First-principles data

| Compound | Symmetry | Case | Functional | Remark | Result |
|---|---|---|---|---|---|
| aluminum antimonide (AlSb) | F4̄3m | four-layer hexagonal inclusion on (111), both faces together | LDA on r²SCAN geometries | not checked against measurements | fault energy per unit area 50.3 mJ/m² |
| the first transition state in the aqueous cleavage of the In-O bond of In(OH)F(H2O)-OIn(OH)2(H2O) (a cluster model of In2O3) by HF2⁻ | - | 3 further explicit waters, etchant at 1 mol/L, a path on which the metal first binds the new group; at this point: In-F forms and In-O breaks | ωB97M-V/SMD//B3LYP-D4 | - | Wiberg index of the scissile In–O bond to the leaving group 0.40; IAO partial charge of the central In 1.61 e; leaving O atom charge (IAO) -0.90 e; Wiberg bond index of the forming In–F bond 0.16 |
| Ru(0001) (clean surface) | - | reaction Ru(EtCp)2 → C14H17Ru* + H* (by C-H scission; Ru(EtCp)2 = bis(ethylcyclopentadienyl)ruthenium) at a full inhibitor layer of 1,2,4-triazole (bound by triazole → C2H3N3*; 3.8 per nm²), 1.57 nm² cell, gas at 10 Pa | transition-state theory on rev-vdW-DF2//r²SCAN+rVV10 | not checked against measurements; an unconfirmed saddle; assumes that the H is carried off; the inhibitors move aside, over an unknown barrier; with estimated vibrations | log10 of the net turnover frequency in s⁻¹ at 150 °C, neglecting competing reactions -3.1; log10 of the net turnover frequency in s⁻¹ at 250 °C, neglecting competing reactions -2.8; log10 of the net turnover frequency in s⁻¹ at 350 °C, neglecting competing reactions -2.6 |
| amorphous InGaZnO4 | - | O atom (neighbours Ga at 1.90 Å (which has 4 O), In at 2.24 Å (5 O), In at 2.25 Å (6 O), In at 2.37 Å (5 O)), defect-free, quenched sample 3, 1 eV broadening, energy scale calibrated to ZnO's measured peak | r²SCAN with a full core hole | such values missed their lab check; a learned potential made the glass | O K-edge onset energy (σ = 0.25 Mb) 531.92 eV; O K-edge XAS intensity-weighted average energy (IWAE, 528–548 eV) 538.12 eV; 1st peak energy in O K-XANES (of 3 peaks) 533.5 eV; O K-edge photoabsorption peak location (no. 2 of 3) 537.3 eV; O K-edge photoabsorption peak location (no. 3 of 3) 546.0 eV |
| amorphous SiO2 with 4.1 OH per nm² | - | etch step (*O)SiF3 + HCOOH(g) → *OH + SiF3(OCHO)(g) (HCOOH breaking the last Si-O back bond; once the site has reacted with 2 HF), at the Si that starts bonded to F at 1.56, F at 1.57, F at 1.57 and O at 1.60 Å, whose 1.60 Å bond breaks, 1.45 nm² cell | HSE06-D3(BJ)//r²SCAN+rVV10 with a ωB97M-V cluster correction | r2SCAN+rVV10 missed its lab check on barriers; a higher saddle may lie on the way; one patch of a glass that a learned potential made; one site of one small amorphous model; the saddle covers only a later part of the step; the surface is metastable, as it has a lower form | activation barrier relative to the adsorbed reactants 0.94 eV; transition-state energy relative to the separated reactants 0.33 eV |
| monoclinic β polymorph of Ga₂O₃ (C2/m) with Ga-site Ta doping (site fraction 4.17%, dopant density 1.6×10²¹/cm³) | - | periodic array of neutral dopants, site beside 6 O, at the undoped r2SCAN lattice, no spin-orbit coupling | r2SCAN meta-GGA | not checked against measurements | mean energy of the minority-spin Ta d level in the conduction band (above the valence band edge) 5.24 eV; bottom of the minority-spin Ta d level in the conduction band (above the valence band edge) 4.95 eV; top of the minority-spin Ta d level in the conduction band (above the valence band edge) 5.57 eV; filling fraction of the minority-spin Ta d level resonant with the conduction band 0.0 %; share on Ta of the minority-spin Ta d level in the conduction band 65 % |
| gas-phase reaction MoOCl4 + B(OH)(OSiH3)2 → MoO(OB(OSiH3)2)Cl3 + HCl | - | second reactant: a molecular model of boron's hydroxyl; surface modeled: silica | PBE0-D3(BJ)//ωB97X-D3(BJ) | not checked against measurements | Δ‡H at 298 K (singlet PES, referenced to separated reactants) 22.7 kJ mol⁻¹ |
| a-InGaZnO (In:Ga:Zn = 1:3:6) | - | Zn atom (bonded to 5 O at 1.95 to 2.23 Å), defect-free, quenched sample 2 | r²SCAN with semicore states | such values missed their lab check; a learned potential made the glass | ⁶⁷Zn quadrupole coupling C_Q (eQV_zz/h) 15.5 MHz |
| reaction NiCl* → Ni* + Cl* on Al/Ni-terminated NiAl(110) precovered with 6.4 CH per nm² | - | 0.94 nm² cell | RPBE//rev-vdW-DF2 | the surface itself rearranges; the layer rearranges into a lower form than its reference; the layer has a lower arrangement that the search missed; counts from the reactant's rearranged layer | activation energy from the adsorbed reactant 0.31 eV |
| a-Si₃N₄ with 4.3 NH₂/nm² and 4.3 NH/nm² | - | reaction N-H* + Mo(NMe2)4 → N-Mo(NMe2)3* + HNMe2 (Mo(NMe2)4 = tetrakis(dimethylamido)molybdenum) at a full inhibitor layer of acetic acid (bound by AcOH + NH2* → C2H3O2* + NH3; 4.3 per nm²), 1.16 nm² cell, gas at 10 Pa | transition-state theory on r²SCAN+rVV10 | not checked against measurements; its edge-sharing tetrahedra may be unusually reactive; its electronic state is in doubt; one patch of a glass that a learned potential made; the slab has a lower form; with estimated vibrations | decadic logarithm of the reverse reaction rate constant, k in s⁻¹, at 250 °C 8.7 |
| Cu₂Al₃ | P3̄m1 | C interstitial defect | DFT (PBEsol) | not checked against measurements | defect formation energy relative to the lowest-energy C site at the Cu-rich limit where a native defect becomes spontaneous 0.71 eV; defect formation energy relative to the lowest-energy C site at the Al-rich limit where a native defect becomes spontaneous 1.11 eV; formation energy relative to the most stable C site, at the midpoint of the chemical potential range 0.91 eV |
| freestanding Hf₀.₅Zr₀.₅O₂ membrane with (111) faces and 3 cation layers, derived from the polar oIII polymorph (Pca2_1) | - | polar axis c, Hf and Zr in alternate planes, with 1 × (OH⁻ added on the positive face and H⁺ added on the negative face) per 45 Å² cell | HSE06 on r²SCAN+rVV10 geometries | not checked against measurements; sensitive to the arrangement of H; the k-mesh can miss a band edge | IE (positive polar face) 7.28 eV; ionisation potential at the negatively polarised face 6.82 eV; P+ surface electron affinity 1.94 eV; electron affinity E_vac − EC on the side with negative bound polarization charge 1.49 eV; calculated bandgap energy (counting any surface states) 5.33 eV |
| bare Si(100) in the p(2×2) buckled-dimer reconstruction | - | Si atom (bonded to 2 C and 2 Cl) of intact adsorbed SiMe2Cl2, coverage 0.85 per nm² | r²SCAN ΔSCF on r²SCAN+rVV10 geometries | its lab check passed, but had no case like this; at best metastable, as a reacted form is lower; less sure, as electrons probably drifted into a level that the hole pulls down | Si 2p3/2 binding energy (referenced to the vacuum level of the adsorbate-free surface, calibrated to one measured line) 107.72 eV; EB(Si 2p3/2) − EB(substrate Si 2p3/2) 3.47 eV; final-state term of ΔEB(Si 2p3/2) relative to the substrate peak 1.51 eV |
| isolated Rh adatom at an Ni-alloyed A-type step edge on Rh(111) (Ni in alternate edge sites) | - | - | transition-state theory on PBEsol | the same calculation in r2SCAN+rVV10 missed its lab check on barriers; the added element's arrangement is assumed | hop frequency per pathway along the bottom of the step at 25 °C 0.0046 s⁻¹; hop frequency per pathway along the bottom of the step at 100 °C 4.9 s⁻¹; hop frequency per pathway along the bottom of the step at 250 °C 14000 s⁻¹; hop frequency per pathway along the bottom of the step at 400 °C 1.2e+06 s⁻¹ |
| CH₂CHCCH adsorbed on the Si-terminated (101̄1) surface of hexagonal MoSi₂ | - | - | optB88-vdW//rev-vdW-DF2 | the same calculation in rev-vdW-DF2 missed its lab check on binding energies | harmonic Gibbs free energy of adsorption at 10 Pa and 200 °C -1.83 eV; harmonic Gibbs free energy of adsorption at 10 Pa and 300 °C -1.51 eV; harmonic Gibbs free energy of adsorption at 10 Pa and 400 °C -1.19 eV |
| gaseous RuCl2(OH)⁻ | - | quintet, anion of: dichloro(hydroxo)ruthenium | B2GP-PLYP-D3(BJ)//ωB97X-D3(BJ) | the singlet is spin-contaminated, so the true gap may differ much | singlet–quintet electronic energy gap, E(singlet) − E(quintet) 0.67 eV |
| SiCl₂I₂_ad → SiCl₂I_ad + I_ad on RhSi(011) (MnP-type, Si-terminated, axes b < a < c) | - | - | harmonic transition-state theory on rev-vdW-DF2 | this method missed its lab check on barriers | log10 of the forward rate coefficient in s⁻¹ at 200 °C 11.2; log10 of the forward rate coefficient in s⁻¹ at 300 °C 11.5; log10 of the forward rate coefficient in s⁻¹ at 400 °C 11.6; log10 of the reverse reaction rate per site in s⁻¹ at unit coverages and 300 °C -1.3; log10 of the reaction probability per gas-surface collision at 300 °C 0.0 |
| an isolated pair of neutral Ge and Cs atoms | - | lowest electronic state found, head-on collision, by centre-of-mass energy | scalar-relativistic r²SCAN | not checked against measurements | distance of closest approach at 1000 eV 0.666 angstrom; distance of closest approach at 3000 eV 0.4705 angstrom |
| Mo(110) with half a monolayer of O adsorbed at three-fold hollows in a (2×1) pattern | - | O atom (in CH3O3S; bonded to S; accepting an H bond from O) of reacted MeSO3H (split into CH3O3S (on Mo) and H (on O)), coverage 0.89 per nm² | r²SCAN ΔSCF on r²SCAN+rVV10 geometries | its lab check passed, but had no case like this; other products may be lower | BE(O 1s) relative to the Fermi edge with single-line experimental calibration 532.50 eV |
| fivefold site of ScF₃(100) | - | reaction Sc* + 3 F* + 3 CH3OH(g) → Sc vacancy + Sc(OCH3)3(g) + 3 HF(g) at a top Sc atom (originally bonded to 5 F), 1.62 nm² cell | RPBE//r²SCAN+rVV10 | r2SCAN+rVV10 missed its lab check on which materials etch; the vacancy's form may be peculiar to r2SCAN+rVV10 | overall energy of reaction per atom etched 6.36 eV |
| cubic aluminum arsenide | - | Ca at the Al position | r²SCAN with HSE06 band edges + a polaron self-interaction correction | may be too deep; a charge may not be stable; this method missed its lab check | (0/-) charge transition level above the VBM 0.63 eV; (0/-) charge transition level below the CBM 1.46 eV |
| a-InGaZnO (In:Ga:Zn = 2:3:1) | - | Ga atom (bonded to 5 O; 2.43 Å from the defect) at an O vacancy holding two H (charge +2; as one H on metal and a hydroxyl; the missing O was bonded to 1 In and 2 Ga; nearest metals Ga at 2.0 Å, In at 2.0 Å, Ga at 2.5 Å, Zn at 3.5 Å and Ga at 3.5 Å) | HSE06 on r²SCAN geometries | such values missed their lab check; a learned potential made the glass | ⁷¹Ga quadrupolar coupling constant C_Q 17.9 MHz |
| am-Ga₂O₃ | - | O atom (bonded to 3 Ga at 1.86 to 1.90 Å), defect-free, quenched sample 1 | HSE06 on r²SCAN geometries | such values missed their lab check; a learned potential made the glass | ¹⁷O NMR quadrupolar coupling parameter C_Q 6.64 MHz |
| plasma-free, thermal ALD of NiSi₂ on its own Si-terminated (111) face, dosing nickelocene before Si₂H₆ | - | doses: 10 Pa for 2 s then 100 Pa for 10 s, with 5 s purges | a mean-field microkinetic model on r²SCAN+rVV10//rev-vdW-DF2 (worse than guessing on published processes) | this model missed its lab check; growth from the precursor alone may be false; the model has no sink for the precursor's carbon, so any that stays limits growth; self-limited growth | net GPC (Ni, 200 °C) 5.9 atoms/nm²; net GPC (Si, 200 °C) 12 atoms/nm²; net GPC (Ni, 300 °C) 3.5 atoms/nm²; net GPC (Si, 300 °C) 6.9 atoms/nm²; net GPC (Ni, 400 °C) 3.0 atoms/nm²; net GPC (Si, 400 °C) 6.0 atoms/nm² |
| a-InGaZnO (In:Ga:Zn = 1:3:2) | - | Ga atom (bonded to 4 O at 1.79 to 1.84 Å), defect-free, quenched sample 5 | r²SCAN with semicore states | such values missed their lab check; a learned potential made the glass | ⁷¹Ga quadrupolar coupling constant C_Q 12.2 MHz |
| H-covered Ge(001)-2×1 | - | neutral B atom on Ge's site, 1.28 nm² cell | r²SCAN+rVV10 | - | mean bond length ⟨d(B–host)⟩ for B at a site in the 6th atomic layer 2.14 angstrom; mean length of the B atom's bonds to the host (in the ninth atomic layer) 2.14 Å; mean length of the B atom's bonds to the host (in the top atomic layer, without that site's H) 2.09 Å |
| a single Ir adatom on Ir(111) with a quarter monolayer of N | - | - | transition-state theory on r²SCAN+rVV10 | not checked against measurements; the search for paths was incomplete; a lower route may have been missed; the added element's arrangement is assumed | site-to-site jump frequency per path along the easiest direction at 25 °C 0.0031 s⁻¹; site-to-site jump frequency per path along the easiest direction at 100 °C 3.3 s⁻¹; site-to-site jump frequency per path along the easiest direction at 250 °C 9200 s⁻¹; site-to-site jump frequency per path along the easiest direction at 400 °C 750000 s⁻¹ |
| solid Ga(C6H15Sb)(tBu)3 (C6H15Sb has SMILES C[CH2][Sb]([CH2]C)[CH2]C) | - | molecular crystal, space group P21/c, 4 formula units per primitive cell | r²SCAN+rVV10//rev-vdW-DF2 | the same calculation in rev-vdW-DF2 missed its lab check on differences between like compounds | electronic energy change on sublimation (no vibrational terms) 131.8 kJ mol⁻¹; enthalpy of sublimation at 298 K, estimated as the static sublimation energy minus 2RT 126.9 kJ mol⁻¹ |
| gas-phase dissociative electron attachment e⁻ + MoCp2(NH2) → MoCp(NH2) + Cp⁻ | - | - | B2GP-PLYP-D3(BJ)//ωB97X-D3(BJ) | not checked against measurements | thermodynamic energy threshold E_thr at 0 K 1.90 eV |
| 5-layer-thick WSe₂ film stacked AbA-CaC-AcA-CaC-AbA | - | sites lettered from the bottom, anions in capitals | rev-vdW-DF2 with spin-orbit coupling | not checked against measurements | energy of the conduction band bottom at 0.56 of the Γ-to-K line with the top-side vacuum level set to zero -4.145 eV; layer-resolved CBM weight (layer 1, numbered bottom to top) 9 %; layer-resolved CBM weight (layer 2, numbered bottom to top) 30 %; layer-resolved CBM weight (layer 3, numbered bottom to top) 22 %; layer-resolved CBM weight (layer 4, numbered bottom to top) 30 %; layer-resolved CBM weight (layer 5, numbered bottom to top) 9 % |
| beryllium (Be) | P6₃/mmc | slip by 1/3[1̄1̄23] on the (112̄2) plane | r2SCAN meta-GGA | not checked against measurements | unstable stacking energy, atoms relaxed laterally as well as along the fault normal 1932 mJ/m²; position of the unstable stacking fault as a fraction of the slip vector (normal and lateral relaxation) 0.71 |
| the aqueous cleavage of the Ga-O bond of [Ga(OH)3-OSi(OH)3]⁻ (a cluster model of a silicate of Ga) by F⁻ | - | 3 further explicit waters, etchant at 1 mol/L, a path on which the metal first binds the new group | r²SCAN-D4/SMD//B3LYP-D4 | this method missed its lab check; continuum solvation is poor at so high a charge; includes the metal's uptake of water; the metal may hold too few waters; forms with a further bridge, which can be much lower, were left out | free energy of the pre-reaction complex with respect to the isolated reactants at 25 °C 8.1 kJ mol⁻¹; activation free energy from the separated reactants to the first transition state (Ga–F bond formation) at 25 °C 22.4 kJ mol⁻¹; ΔG(INT) relative to isolated reactants (bond unbroken, new metal-bound group other than H₂O, T = 25 °C) 20.3 kJ mol⁻¹; free energy of the second transition state (Ga–O bond breaking) relative to the isolated reactants at 25 °C 48.1 kJ mol⁻¹; ΔGPC relative to isolated reactants (T = 25 °C) 35.2 kJ mol⁻¹ |